{"formula": "SrVF6", "sg": "R-3m", "xc": "r²SCAN", "remark": "doubtful: the cells may differ in a second way, such as a distortion that only some of them made, so their differences needn't come from the stated change; without LO-TO splitting", "highest-frequency Γ mode without LO–TO splitting [cm⁻¹]": 641}